First-principles data

compound & symmetry & theory & result \\
\hline
monoclinic C9H18O5 & No. 4 & r2SCAN with spin–orbit coupling & valence-band spin splitting Δv 0.00 meV; conduction-electron spin splitting 0.00 meV \\
triclinic SiOCl2 & No. 2 & r2SCAN with spin–orbit coupling & valence-band spin splitting Δv 0.00 meV; VB spin-splitting coefficient α 0.00 eV Å; conduction-electron spin splitting 0.00 meV; conduction-band spin-splitting coefficient α 0.00 eV Å \\
rhombohedral Al2CO & No. 166 & r2SCAN with spin–orbit coupling & valence-band spin splitting Δv 0.00 meV; VB spin-splitting coefficient α 0.00 eV Å; conduction-electron spin splitting 0.00 meV; conduction-band spin-splitting coefficient α 0.00 eV Å \\
cubic La3In5S12 & No. 230 & r2SCAN with spin–orbit coupling & valence-band spin splitting Δv 0.00 meV; VB spin-splitting coefficient α 0.00 eV Å; conduction-electron spin splitting 0.00 meV; conduction-band spin-splitting coefficient α 0.00 eV Å \\
triclinic Bi7Nb3O18 & No. 1 & r2SCAN with spin–orbit coupling & valence-band spin splitting Δv 5 meV; conduction-electron spin splitting 18 meV; conduction-band spin-splitting coefficient α 0.23 eV Å \\
monoclinic CH3N4NaO2 & No. 14 & r2SCAN with spin–orbit coupling & valence-band spin splitting Δv 0.00 meV; VB spin-splitting coefficient α 0.00 eV Å; conduction-electron spin splitting 0.00 meV; conduction-band spin-splitting coefficient α 0.00 eV Å \\
monoclinic Na2PbCeSe4 & No. 10 & r2SCAN with spin–orbit coupling & valence-band spin splitting Δv 0.00 meV; VB spin-splitting coefficient α 0.00 eV Å; conduction-electron spin splitting 0.00 meV; conduction-band spin-splitting coefficient α 0.00 eV Å \\
monoclinic Sc2O(TeO3)2 & No. 15 & r2SCAN with spin–orbit coupling & valence-band spin splitting Δv 0.00 meV; VB spin-splitting coefficient α 0.00 eV Å; conduction-electron spin splitting 0.00 meV; conduction-band spin-splitting coefficient α 0.00 eV Å \\
triclinic C26H28N6O4S2 & No. 2 & r2SCAN with spin–orbit coupling & valence-band spin splitting Δv 0.00 meV; VB spin-splitting coefficient α 0.00 eV Å; conduction-electron spin splitting 0.00 meV; conduction-band spin-splitting coefficient α 0.00 eV Å \\
triclinic Zr2ON2 & No. 1 & r2SCAN with spin–orbit coupling & valence-band spin splitting Δv 6 meV; conduction-electron spin splitting 0.00 meV \\
orthorhombic La5C2Br9 & No. 62 & r2SCAN with spin–orbit coupling & valence-band spin splitting Δv 0.00 meV; VB spin-splitting coefficient α 0.00 eV Å; conduction-electron spin splitting 0.00 meV; conduction-band spin-splitting coefficient α 0.00 eV Å \\
rhombohedral Ba2NF & No. 166 & r2SCAN with spin–orbit coupling & valence-band spin splitting Δv 0.00 meV; VB spin-splitting coefficient α 0.00 eV Å; conduction-electron spin splitting 0.00 meV; conduction-band spin-splitting coefficient α 0.00 eV Å \\